Computed values

* hydroxyl-covered monoclinic HfO$_2$(-111) with OH densities of 2.3 nm⁻² (terminal) and 2.3 nm⁻² (bridging), surface Hf atom (bonded to 6 O, and to O of the adsorbate; 1.9 Å below the adsorbate-free surface's top heavy atom; one of 2 alike) beside the adsorbed product of the step W(CO)6 → W(CO)5* + CO, surface coverage 0.76 nm⁻²: r2SCAN ΔSCF on r2SCAN+rVV10 geometries (remark: its lab check passed, but had no case like this; its calibration, in a metal, may not carry over; the product may have lower forms; less sure for a transition metal in a compound) Hf 4f7/2 binding energy (referenced to the vacuum level of the adsorbate-free surface, calibrated to one measured line) 21.50 eV